## Mo1 Ta1 Ti1 (I4mm)
revPBE results
density of states within about 0.2 eV of the Fermi level: 1.397 states/eV per atom
mean Fermi velocity: 3.186 10⁵ m/s